Calculated properties

At the r2SCAN+rVV10 level, C7H5N5 (P21/m) shows a formation energy of 0.10 eV/atom.
At the r²SCAN level, SrPd2Ge2 (P4/nmm) shows an absorption cross section per unit volume of a small sphere in water from 400 to 700 nm of 38 μm²/μm³ and an absorption cross section per unit volume of a small sphere in water from 700 to 1350 nm of 3.8 μm²/μm³.
At the r²SCAN level, Cu2NiSnS4 (P1) shows a mean atoms-in-molecules (AIM) basin volume for Cu of 13.6 Å^3, a mean atoms-in-molecules (AIM) basin volume for Ni of 13.0 Å^3, a mean atoms-in-molecules (AIM) basin volume for Sn of 18.5 Å^3 and a mean atoms-in-molecules (AIM) basin volume for S of 23.7 Å^3.
At the r²SCAN level, La2Pt6Ge (C2/m) shows a bulk modulus of 158 GPa.
According to r²SCAN, Ba2Ga3Al4Sn (P-4m2) has an ε″ (interband, 0.5 eV) of 28, an ε″ (interband, 0.75 eV) of 28, an ε″ (interband, 1 eV) of 21, an ε″ (interband, 1.25 eV) of 22, an ε″ (interband, 1.5 eV) of 26 and an ε″ (interband, 2 eV) of 29.
According to r2SCAN+rVV10, Sb4Te3Se3 (Cm) has a mean atoms-in-molecules (AIM) basin volume for Sb of 24.0 Å^3, a mean atoms-in-molecules (AIM) basin volume for Te of 38.5 Å^3 and a mean atoms-in-molecules (AIM) basin volume for Se of 29.7 Å^3.
According to HSE, FeAs2O (Pmc21) has a calculated smallest direct band-gap energy E_g,dir of 1.63 eV.
At the r²SCAN level, Tb3Co4Ge13 (Pm-3n) shows a cell volume per atom of 16.6 Å³/atom.